DFT results

tungsten hemicarbide (space group P3̄1m), Pt solute, rich limits set by the pure elements or spontaneous vacancies, ignoring other compounds / PBEsol on r²SCAN geometries (remark: the same calculation in r2SCAN missed its lab check) / Q (V_W mechanism, equilibrium, W-rich, from the most stable site): 4.49 eV / equilibrium activation energy for diffusion by the W vacancy mechanism, relative to its most stable site (C-rich limit): 4.38 eV